CdRhSr2 in No. 225 by r2SCAN => ratio of the second-greatest to the greatest of the three principal plasma energies 1, share of sunlight that a flat surface absorbs 38 %, transmittance of daylight through a film 10 nm thick 42 %, plasmonic quality −ε1/ε2 at 633 nm 0.83, reflectance at 633 nm 64 %, contrast of the reflectance between polarisations at 633 nm 0 points
SiO2 (silicon dioxide) in No. 9 by r2SCAN => electronic permittivity 2.14, lowest optical vibration at Γ 45 cm⁻¹, highest vibration at Γ, with the longitudinal shift 1277 cm⁻¹, mean frequency of the polar vibrations 540 cm⁻¹; vs lab value: SiO2 (α-quartz, P3121): electronic permittivity = 2.4
SrMn(CO3)2 in P-31c by r²SCAN+U => energy of formation -2.2 eV/atom
MgScGaTiO6 in R3 by r2SCAN => net moment 0.0 μB/atom
3R-WS2 in R3m by HSE06 => computed least direct gap 2.32 eV; vs lab value: smallest direct gap = 2.06 eV (3R, 77 K, A exciton transition energy, exciton binding not added)
GeO2 in P2/m, (201) surface by r2SCAN => surface energy 1.0 J/m2
Ti3MnPb4O12 in No. 107 by r2SCAN => density 8.10 g/cm³, energy above competing phases 33 meV/atom, cohesive energy 5.45 eV/atom
Ga12ZnK4P10 in No. 217 by r2SCAN => volume 21 Å³/atom
Ti2O2N in No. 59 by r2SCAN => shear modulus 113 GPa, Young's modulus 287 GPa
CrO2 (chromium dioxide) in No. 60 by r²SCAN+U => density 4.96 g/cm³, energy above competing phases 35 meV/atom, states at Fermi level 0.21 per eV per atom; vs lab value: CrO2 (tetragonal, P42/mnm): density = 4.89 g/cm³ (298 K)
Ca2Ni in Pnma by r2SCAN => bulk modulus 25 GPa
Ti6SiN4 in No. 63 by anisotropic Eliashberg theory in r²SCAN => superconducting temperature by anisotropic Eliashberg theory in r2SCAN 4.7 K
SrCaCo2N2 in P4/mmm, temperature: 300 by Boltzmann equation in r²SCAN (remark: without scattering by spins) => mean lattice thermal conductivity at 300 K by the Boltzmann equation in r2SCAN 26.78 W/(m K), lattice thermal conductivity in r2SCAN at 300 K in the worst direction 8.09 W/(m K), ratio of the lattice thermal conductivity in r2SCAN at 300 K in the best direction to that in the worst 7.9
Sc4GeS3 in No. 123 by phonons alone in r²SCAN, at 300 K => mean free path of electrons at 300 K in r2SCAN 4.3 nm
SnY3N4 in No. 221 by r2SCAN => density 6.32 g/cm³, energy above competing phases 148 meV/atom, cohesive energy 5.67 eV/atom, states at Fermi level 0.16 per eV per atom
CoZnPb2Ge2O8 in No. 143 by r²SCAN+U => energy of formation -1.6 eV/atom